First-principles data

Compound; Symmetry; Case; Theory; Result; observed
Ag3RhF6; C2/m; -; DFT (r2SCAN); "crystal density 6.51 g cm⁻³; signed distance to the hull of all other phases (positive above) -28 meV/atom; E_coh 3.39 eV atom⁻¹"; -
BiF6O2V; Amm2; -; r2SCAN+rVV10; "crystal density 5.25 g cm⁻³; signed distance to the hull of all other phases (positive above) 241 meV/atom; E_coh 4.09 eV atom⁻¹"; -
intermetallic CsCa3Pt; P2_1/c; -; DFT (r2SCAN); "crystal density 3.06 g cm⁻³; signed distance to the hull of all other phases (positive above) 83 meV/atom; E_coh 2.96 eV atom⁻¹; electronic density of states at the Fermi level N(EF) 0.64 per eV per atom"; -
zinc gold aluminum selenide (Zn2AuAlSe4); R-3m; -; DFT (r2SCAN); "crystal density 6.01 g cm⁻³; signed distance to the hull of all other phases (positive above) 56 meV/atom; E_coh 3.22 eV atom⁻¹"; -
Cs2Si2Te6Ti; C2/m; -; r2SCAN+rVV10; "crystal density 4.69 g cm⁻³; signed distance to the hull of all other phases (positive above) 16 meV/atom; E_coh 3.51 eV atom⁻¹"; -
tantalum antimonide (Ta2Sb); P4/nmm; -; DFT (r2SCAN); "crystal density 12.40 g cm⁻³; E_coh 6.27 eV atom⁻¹; electronic density of states at the Fermi level N(EF) 0.37 per eV per atom"; -
copper scandium titanium oxide (CuScTi10O22); C2/m; -; r2SCAN+U; "crystal density 3.98 g cm⁻³; signed distance to the hull of all other phases (positive above) 29 meV/atom"; -
BaV4C4; P-42m; -; DFT (r2SCAN); "crystal density 5.02 g cm⁻³; signed distance to the hull of all other phases (positive above) 226 meV/atom; E_coh 6.01 eV atom⁻¹; electronic density of states at the Fermi level N(EF) 0.31 per eV per atom"; -
Na3Zn4InF12; Pmc21; -; r2SCAN+rVV10; "crystal density 4.65 g cm⁻³; signed distance to the hull of all other phases (positive above) 31 meV/atom; E_coh 3.82 eV atom⁻¹"; -
Heusler HfPd2Sn; -; -; DFT-PBEsol; "crystal density 12.22 g cm⁻³; electronic density of states at the Fermi level N(EF) 0.40 per eV per atom"; -
F4GeO2Sn; P-1; -; r2SCAN+rVV10; "crystal density 5.41 g cm⁻³; signed distance to the hull of all other phases (positive above) 38 meV/atom; E_coh 4.40 eV atom⁻¹"; -
yttrium nickel aluminum silicide (Y3NiAl3Si2); P-62m; -; DFT (r2SCAN); "crystal density 4.54 g cm⁻³; signed distance to the hull of all other phases (positive above) -14 meV/atom; E_coh 4.89 eV atom⁻¹; electronic density of states at the Fermi level N(EF) 0.40 per eV per atom"; -
SSeTi; Pnma; -; r2SCAN+rVV10; "crystal density 4.14 g cm⁻³; signed distance to the hull of all other phases (positive above) 9 meV/atom; E_coh 4.97 eV atom⁻¹; electronic density of states at the Fermi level N(EF) 0.08 per eV per atom"; -
hafnium telluride (Hf3Te2); I4/mmm; NSP calculation; r2SCAN+rVV10; "crystal density 10.59 g cm⁻³; E_coh 5.74 eV atom⁻¹; electronic density of states at the Fermi level N(EF) 0.374 per eV per atom"; -
molybdenum antimonide (Mo3Sb); Pm-3n; -; DFT-PBEsol; "crystal density 10.50 g cm⁻³; signed distance to the hull of all other phases (positive above) 90 meV/atom; electronic density of states at the Fermi level N(EF) 0.63 per eV per atom"; -
gallium monoxide; Pnnm; -; DFT (r2SCAN); "crystal density 4.81 g cm⁻³; signed distance to the hull of all other phases (positive above) 36 meV/atom; E_coh 4.57 eV atom⁻¹"; -
SrSeO3; P21/m; -; r2SCAN+rVV10; "crystal density 4.76 g cm⁻³; signed distance to the hull of all other phases (positive above) -134 meV/atom; E_coh 4.75 eV atom⁻¹"; -
potassium sodium antimonide (KNa2Sb); Fm-3m; -; r2SCAN+rVV10; "crystal density 3.06 g cm⁻³; signed distance to the hull of all other phases (positive above) -19 meV/atom; E_coh 2.09 eV atom⁻¹"; -
strontium tin sulfide (Sr3SnS4); Pmmm; -; r2SCAN+rVV10; "crystal density 3.98 g cm⁻³; signed distance to the hull of all other phases (positive above) 40 meV/atom; E_coh 4.66 eV atom⁻¹"; -
intermetallic NiRuGa2; P4/mmm; -; DFT (r2SCAN); "crystal density 9.73 g cm⁻³; signed distance to the hull of all other phases (positive above) 10 meV/atom; E_coh 4.55 eV atom⁻¹; electronic density of states at the Fermi level N(EF) 0.34 per eV per atom"; -
N24P7ReZn16; P1; NSP calculation; r2SCANh; crystal density 5.80 g cm⁻³; -
PbMnTeO6; P312; -; r2SCAN+U; "crystal density 6.57 g cm⁻³; signed distance to the hull of all other phases (positive above) -54 meV/atom"; PbMnTeO6 (kuranakhite, orthorhombic): density = 6.66 g/cm³ (X-ray density)
lanthanum rhodium telluride (La5RhTe4); Pccm; NSP calculation; r2SCAN+rVV10; "crystal density 6.66 g cm⁻³; E_coh 5.29 eV atom⁻¹; electronic density of states at the Fermi level N(EF) 0.598 per eV per atom"; -
thorium cobalt nickel hydride (ThCoNiH2); P6_3/mmc; -; DFT (r2SCAN); "crystal density 9.95 g cm⁻³; signed distance to the hull of all other phases (positive above) 85 meV/atom; E_coh 4.33 eV atom⁻¹; electronic density of states at the Fermi level N(EF) 0.27 per eV per atom"; -